When the reaction MoOCl2* → MoOCl* + Cl* on Mo(110) is calculated with rev-vdW-DF2, the d(Mo–Cl) at the transition state for the bond being cleaved is 2.69 Å, the absolute value of the transition-state imaginary frequency, frozen slab is 74 cm^-1, the Bader charge on the adsorbate in the transition state (net) is -1.47 e and the ΔZPE‡ (forward) is -0.01 eV.
When the reaction MoCl2* → MoCl* + Cl* on Si-terminated hexagonal MoSi2(10-11) is calculated with rev-vdW-DF2 (remark: the barrier may be too low, as DFT didn't follow the whole path; the barrier may be far too high, as the path may not begin at the reactant's lowest pose; the path may not begin at the reactant's pose), the d(Mo–Cl) at the transition state for the bond being cleaved is 2.82 Å, the absolute value of the transition-state imaginary frequency, frozen slab is 76 cm^-1, the Bader charge on the adsorbate in the transition state (net) is -0.57 e and the ΔZPE‡ (forward) is -0.01 eV.
We ran rev-vdW-DF2 on dissociation of adsorbed MoCl3 into MoCl2* and Cl* on Si-terminated Mo5Si3(110) and found that its d(Mo–Cl) at the transition state for the bond being cleaved is 3.94 Å, its absolute value of the transition-state imaginary frequency, frozen slab is 67 cm^-1, its Bader charge on the adsorbate in the transition state (net) is -1.40 e and its ΔZPE‡ (forward) is -0.01 eV.